Formula, Symmetry, experiment, Functional, Remark, Result
Sn4Sb3As, Pm-3m, -, SCAN, doubtful: it includes the strain energy of another functional's geometry, mixing energy relative to SnAs and SnSb in the Fm-3m structure 29.36 meV/atom
Cs2TeI6, Fm-3m, "a = 11.7 Å (K2PtCl6 type, X-ray powder diffraction), density = 4.7 g/cm³ (cubic)", DFT (r2SCAN), -, lattice parameter a 11.90 angstrom; ρ 4.556 g/cm³; ⟨dNN⟩ 3.235 angstrom